First-principles data

reaction Rh(acac)3(g) + 12 O2(g) → Rh(s) + 15 CO2(g) + 21/2 H2(g), acac: acetylacetonate by rev-vdW-DF2 (remark: this method missed its lab check, putting depositions too far uphill) => electronic energy change of the reaction, ΔE -45.18 eV, Gibbs free energy of reaction at 200 °C and 1 bar partial pressure of each gas -54.20 eV, Gibbs free energy of reaction at 300 °C and 1 bar partial pressure of each gas -55.70 eV, Gibbs free energy of reaction at 400 °C and 1 bar partial pressure of each gas -57.24 eV